Simulation summary

B_Si near the interface of HfO2/SiO2 on Si-strained Si0.75Ge0.25(001), distance into Si0.75Ge0.25 from interface 1: 0.0 Å (upper (001) face of Si0.75Ge0.25, SiO2 overlayer)
functional: r²SCAN
remark: one site in one model; shallow levels aren't counted
stable charge state at the VBM of Si0.75Ge0.25: 0.00 e
stable charge state at the CBM of Si0.75Ge0.25: -1 e

O-vacancy–F complex near the SiO2/Si0.75Ge0.25(110) interface (Si0.75Ge0.25 strained to Si), 0.3 Å into the a-SiO2 from interface 1
functional: HISS
remark: one site in one model; shallow levels aren't counted
stable charge state at the VBM of Si0.75Ge0.25: 1 e
stable charge state at the CBM of Si0.75Ge0.25: -1 e

Se on Si's site near the interface of pseudomorphic Si0.75Ge0.25 on Si(001), 2.1 Å inside the Si0.75Ge0.25 layer from interface no. 1, 4-fold Si coordination
functional: TASK
remark: one site in one model; shallow levels aren't counted
stable charge state at the VBM of Si0.75Ge0.25: 2 e
stable charge state at the CBM of Si0.75Ge0.25: 0.00 e